Q: What does PBEsol give for Hf2Cr2AlC3 (space group P63/mmc)?
A: The crystallographic density D_x is 9.064 g/cm^3, the mean nearest-neighbour distance is 2.177 Å, the a is 3.112 Å, the c-axis length is 22.90 Å and the mean Hf-site bond distance (CN = 6) is 2.277 Å.

Task: estimate the PET-OMat-S (machine-learned potential) result for TiMoN2 (space group P63/mmc).
Answer: bulk modulus B 310 GPa

Q: What does MACE-MPA-0 (machine-learned potential) give for Ta3WB3 (space group R3m) (at 6 GPa)?
A: The volume is 12.5 Å3/atom.

Task: estimate the HSE06+D3 result for AuS2Cl (space group C2221) (-0.5% uniaxial strain along [100]).
Answer: a 8.172 Å, unit-cell edge length b 10.95 Å, c-axis length 4.501 Å, crystallographic density D_x 4.892 g/cm^3, mean nearest-neighbour distance 2.154 Å and shortest Au–neighbor distance in the first coordination shell 2.333 Å

Q: What does vdW-DF2 give for RhTeBr (space group P3m1)?
A: The average electron effective mass is 0.87 m_e.

Q: What does r2SCAN+D3(BJ) give for Ti2AsPSe8 (space group C2/m) (-1.2% biaxial strain in the (001) plane)?
A: The longest Se–X distance (X = first-shell neighbor) is 2.617 Å and the strain perpendicular to the (001) plane is 0.490 %.

Task: estimate the vdW-DF-C09 result for rhombohedral perovskite BiAlO3.
Answer: average electron effective mass 0.41 m_e

Q: What does DD-RSH-CAM give for Ge3H10Cl2N2O4 (space group P-1)?
A: The theoretical E_g^dir is 7.724 eV.